First-principles data

With ωB97X-D3(BJ), we obtain for the post-reaction complex for the gas-phase ligand metathesis MoH(O)2I + SiH4 → MoH2(O)2 + SiH3I (singlet state) a Mo-I distance (bond that the reaction breaks) of 2.85 Å, a Mo-I Mayer bond order (bond that the reaction breaks) of 0.57, a Si-H distance (bond that the reaction breaks) of 2.74 Å, a Si-H Mayer bond order (bond that the reaction breaks) of 0.02, a Mo-H distance (bond that the reaction forms) of 1.71 Å and a Mo-H Mayer bond order (bond that the reaction forms) of 0.89.